We ran DFT (r2SCAN) on an O atom (bonded to 1 In, 1 Ga and 1 Zn; 2.99 Å from the defect) at interstitial H (charge +1; as a hydroxyl; nearest metals In at 2.6 Å, Zn at 2.7 Å, In at 2.8 Å, Ga at 3.0 Å and In at 3.1 Å) in low-density non-crystalline InGaZnO4 (mass density 5.53 g/cm³) (remark: such values missed their lab check; a learned potential made the glass) and found that its nuclear quadrupole coupling constant C_Q of ¹⁷O is 5.15 MHz and its asymmetry parameter η of the electric field gradient tensor is 0.69.